DFT results

r2SCAN run on Co4Ru5 (I4/mmm, tetragonal), +2% axial strain in the [110] direction finished: atomic volume = 12.2 Å³ per atom
PET-OMAD-S (machine-learned potential) run on Rh3Pb2S2 (R-3m), -0.8% biaxial strain in the (0001) plane finished: E(ε) − E(0) = 1.498 meV/atom, direction-averaged in-plane stress σip (positive for tension) = -1.654 GPa
PBEsol run on Co7Ni (P-6m2) finished: average DOS within approximately ±0.2 eV of the Fermi level = 0.821 states/eV per atom, spin polarisation of the electronic states near the Fermi level = -60.77 %, maximum local spin moment = 1.591 μB
optB88-vdW run on Ti2NbGa2 (P4/mbm, tetragonal) finished: calculated band gap = 0.00 eV